DFT results

We ran RPBE//r²SCAN+rVV10 on the reaction H* + H* → H2(g) (recombinative desorption) at two top atoms that surface each other across a trough (Si-H and Si-H) on Si(110)-H surface (1.25 nm² supercell) (remark: r2SCAN+rVV10 missed its lab check on barriers) and found that its activation barrier is 2.29 eV and its reverse barrier from the adsorbed products is 0.23 eV.
We ran r²SCAN+rVV10 on the etch step (*O)Si(OH)3 + H2O(g) + H2O(g) → *OH + H2O(g) + Si(OH)4(g) (H2O breaking the last Si-O back bond, with a second H2O as the proton's relay; once the site has reacted with 2 H2O) on α-cristobalite SiO2(101) with 4.9 single Si-OH groups per nm² (1.63 nm² supercell) (remark: this method missed its lab check on barriers; a higher saddle may lie on the way; the saddle covers only a later part of the step) and found that its E(TS) − E(adsorbed state) is 2.34 eV and its apparent activation barrier relative to the separated reactants is 0.82 eV.